Calculated properties

## the gas-phase dissociative electron attachment e⁻ + Ni(PF3)3 → Ni(PF3)2⁻ + PF3
B2GP-PLYP-D3(BJ)//ωB97X-D3(BJ) results
remark: not checked against measurements; the double hybrid and the other functionals disagree; spin-contaminated
thermochemical threshold energy at 0 K: 2.16 eV

## gas-phase dissociative ionization e⁻ + Te(iPr)2 → Te(iPr) + iPr⁺ + 2 e⁻
B2GP-PLYP-D3(BJ)//ωB97X-D3(BJ) results
remark: not checked against measurements; a structure keeps a stray imaginary mode
thermochemical threshold energy at 0 K: 9.36 eV

## the gas-phase reaction Al(CH3CH(CH2)CH3)2F → AlH(CH3CH(CH2)CH3)F + CH3C(CH2)CH3
PBE0-D3(BJ) results
magnitude of the transition state's imaginary frequency: 628 cm-1
C-H distance in the transition state (breaking bond): 1.738 Å
Al-C distance in the transition state (breaking bond): 2.081 Å
Al-H distance in the transition state (forming bond): 1.665 Å

## Al substituting for Ga near the a-Al2O3/a-InGaZnO4 interface, 2.2 Å into the a-InGaZnO4 from interface 1
HISS results
remark: one site in one model; a metastable level in HSE06; includes a wider rearrangement of the stack; the same calculation in HSE06 missed its lab check
transition level above valence band of amorphous InGaZnO4 (+2/+1): 2.42 eV
transition level above valence band of amorphous InGaZnO4 (+1/0): 1.39 eV

## gas-phase reaction TaI5 + SiH4 → TaHI4 + SiH3I
ωB97M-V//PBE0-D3(BJ) results
remark: not checked against measurements
reaction enthalpy at 298 K: 17.3 kJ/mol
Gibbs energy of reaction at 298 K and 1 bar: 8 kJ/mol
Gibbs energy of reaction at 500 K and 1 bar: 1 kJ/mol
Gibbs energy of reaction at 700 K and 1 bar: -7 kJ/mol

## amorphous In-Zn mixed oxide with a molar In-to-Zn ratio of 1:1, O atom (bonded to 2 In and 2 Zn; 3.37 Å from the defect) at an O vacancy (charge 0; the missing O was bonded to 2 In and 1 Zn; nearest metals In at 1.7 Å, Zn at 1.7 Å, In at 1.8 Å, Zn at 3.4 Å and Zn at 3.5 Å)
LAK on r²SCAN geometries results
remark: such values missed their lab check; a learned potential made the glass
quadrupole coupling C_Q of ¹⁷O: 1.62 MHz

## cubic platinum [Fm-3m], freestanding (110) thin film (t = 1.11 nm), 8-layer slab at 300 K, current in the [1-10] direction
RPBE on rescaled PBEsol geometries results
remark: not checked against measurements
ballistic conductance per width (Fermi level shifted by -0.2 eV): 24.5 G₀/nm
ballistic conductance per width (Fermi level shifted by -0.1 eV): 26.4 G₀/nm
ballistic conductance per width (Fermi level shifted by +0.1 eV): 22.7 G₀/nm
ballistic conductance per width (Fermi level shifted by +0.2 eV): 19.8 G₀/nm

## wurtzite CoO(0001) with 5.7 bridging OH per nm² (a model of cobalt's native oxide), reaction O-H* + Ru(EtCp)2 → O-Ru(EtCp)* + EtCpH (Ru(EtCp)2 = bis(ethylcyclopentadienyl)ruthenium) at a full inhibitor layer of aniline (bound by aniline + OH* → C6H6N* + H2O; 3.6 per nm²), 1.40 nm² cell, gas at 10 Pa
transition-state theory on optB88-vdW//r²SCAN+rVV10 results
remark: not checked against measurements; a higher saddle may lie on the way; an unconfirmed saddle; other bonds change too; this method nearly closes the oxide's gap; with estimated vibrations
log10 of the rate constant of the reaction from the adsorbed state in s⁻¹ (250 °C): -14.1

## the reaction SiO* → O* + Si* on Si-terminated TaSi2(10-12)
harmonic transition-state theory on RPBE//rev-vdW-DF2 results
log10 of the forward rate constant in s⁻¹ (200 °C): 8.4
log10 of the forward rate constant in s⁻¹ (300 °C): 9.2
log10 of the forward rate constant in s⁻¹ (400 °C): 9.7
log10 of the reaction probability per collision from the gas (300 °C): 0.0

## wurtzite aluminium nitride, H(i)
DD-RSH-CAM results
distance from the H atom to its nearest neighbour, N (charge +1): 1.01 Å
distance from the H atom to its nearest neighbour, Al (charge -1): 1.75 Å

## aqueous cleavage of the B-O bond of [B(OH)F2-OSiH3]⁻ (a cluster model of borosilicate glass) by acid hydrolysis with H3O⁺, dissociative reaction path, 1 M etchant, 3 added explicit waters
ωB97M-V/C-PCM//B3LYP-D4 results
remark: this method missed its lab check; no saddle was found, so a constrained structure stands in for it
Gibbs energy of the second transition state relative to the separated reactants (B-O forms, 25 °C): 35.1 kJ/mol

## zinc blende Al0.83Sc0.17N doped with 33.3% Ga on the cation sites, fully relaxed, single Al24Ga16Sc8N48 SQS
PBEsol results
lattice constant a: 4.495 Å

## monoclinic ZrO2 [P21/c], vacancy of O next to interstitial H, charge -2, spin 1/2, on the O site with 4 Zr at a mean 2.21 Å, about C1 symmetry, nucleus: O with 3 Zr at 2.05 to 2.15 Å, 5.19 Å from the atom with the most spin
PBEsol on HSE06 geometries results
isotropic ¹⁷O hyperfine coupling a: -5.20 MHz
axial ¹⁷O hyperfine coupling b (A∥ = a + 2b): -0.84 MHz
quadrupole coupling eQVzz/h of ¹⁷O: -0.83 MHz
net spin on the atom (in its Voronoi cell): 0.009 electrons

## the reaction Al(N(CH3)2)(CH3)2* → Al(CH3)2* + N(CH3)2* on Mo(111)
harmonic transition-state theory on RPBE//rev-vdW-DF2 results
remark: only an estimate, as no saddle converged
log10 of the forward rate constant in s⁻¹ (200 °C): 9.7
log10 of the forward rate constant in s⁻¹ (300 °C): 10.4
log10 of the forward rate constant in s⁻¹ (400 °C): 10.8
log10 of the backward rate constant in s⁻¹ (300 °C, per site at unit coverages): 11.2
log10 of the reaction probability per collision from the gas (300 °C): 0.0

## Al(CH3)I2 adsorbed on an aluminum-terminated γ-TiAl(110) slab
optB88-vdW//rev-vdW-DF2 results
remark: the same calculation in rev-vdW-DF2 missed its lab check; some starts fell apart, so it may be short-lived
adsorption energy (negative if bound): -1.90 eV
formation energy (against Al(s), CH4(g), HI(g) and H2(g)): -3.42 eV

## LaCp3 adsorbed on bare Cu(111), molecularly adsorbed at 1.14 per nm²
r²SCAN+rVV10 results
remark: at best metastable, as a reacted form is lower in r2SCAN+rVV10
net Bader charge on the adsorbate: 0.01 e
work function change on adsorption: -0.48 eV

## N on O's site in amorphous InGaZnO4 of low density (5.53 g/cm³), at an O site originally bonded to Zn at 2.07 Å, In at 2.09 Å, In at 2.15 Å, Zn at 2.17 Å
DD-PBE0 results
remark: a learned potential made the glass; not checked against measurements, and a related check on crystals missed; a single hole may be bound too weakly; one site in one model
transition level below conduction band (+1/0): 1.79 eV
transition level below conduction band (0/-1): 0.92 eV
transition level above valence band (+1/0): 1.74 eV
transition level above valence band (0/-1): 2.62 eV

## gas-phase dissociative ionization e⁻ + In(EtCp)Me → InMe + EtCp⁺ + 2 e⁻
B2GP-PLYP-D3(BJ)//ωB97X-D3(BJ) results
remark: not checked against measurements; a ground state's spin is unsure
thermochemical threshold energy at 0 K: 9.03 eV

## reaction Al(acac)(CH3)* → Al(acac)* + CH3* on Al/Ni-terminated NiAl(110), acac: acetylacetonate
rev-vdW-DF2 results
Al-C distance in the transition state (breaking bond): 3.01 Å
magnitude of the transition state's imaginary frequency (rigid slab): 26 cm-1
net Bader charge on the adsorbate in the transition state: 0.14 e
zero-point correction to the forward barrier: -0.02 eV

## wurtzite Al0.67Sc0.33N with Ca on 12.5% of the cation sites and compensating vacancies on 4.17% of the N sites, stress-free, one quasi-random Al26Sc16Ca6N46 cell, uniform polarization reversal through the layered hexagonal structure
r²SCAN+rVV10 results
mean travel of the anions relative to the cations: 0.761 Å
effective charge of an anion over its travel: -3.12 e

## individual N atom on a suspended, defect-free single-layer h-BN membrane, TS geometry for crossing the membrane
r²SCAN+rVV10 results
remark: bonds of the sheet break open; changing places with one of the sheet's atoms may be far easier; changing places with one of the sheet's atoms is probably far easier
theoretical gap between the filled and empty levels at Γ (in a periodic sheet of 72 atoms): 1.63 eV

## gas-phase dissociative ionization e⁻ + GeMeEt → GeMe⁺ + C2H5 + 2 e⁻
CCSD(T)//ωB97X-D3(BJ) results
remark: not checked against measurements
thermochemical threshold energy at 0 K: 9.60 eV

## HfO2 in the polar orthorhombic Pca2_1 phase, (001) film, -3% biaxial strain, homogeneous switching via Pbcm with O crossing the cation planes
RPA@r²SCAN on r²SCAN+rVV10 geometries results
remark: not checked against measurements
switching barrier: 174.9 meV per formula unit

## clean TiN(100), MoO2Cl2 adsorbed on a full inhibitor layer of pyridine (bound by pyridine → C5H4N* + ½ H2; 4.5 per nm²), A = 1.78 nm² per cell
optB88-vdW//r²SCAN+rVV10 results
remark: not checked against measurements; the adsorbed precursor is ionized, so this holds only at about one per cell
molecular adsorption energy (negative if bound): -1.15 eV